{"formula": "amorphous InGaZnO4 of low density (5.53 g/cm³)", "case": "Zn atom (bonded to 4 O; to 5 O without the defect; 3.42 Å from the defect) at an O vacancy holding one H (charge -1; as H on metal; the missing O was bonded to 2 In, 1 Ga and 1 Zn; nearest metals Zn at 1.6 Å, In at 2.0 Å, In at 2.7 Å, Ga at 3.3 Å and Zn at 3.4 Å)", "xc": "HSE06 on r2SCAN geometries", "remark": "such values missed their lab check; a learned potential made the glass; metals trap two of the electrons, and in HSE06 such forms are almost never as stable as charge +1; includes a lasting rearrangement of the glass; the sign means little, as η is near 1", "quadrupole coupling C_Q of ⁶⁷Zn [MHz]": -21.5}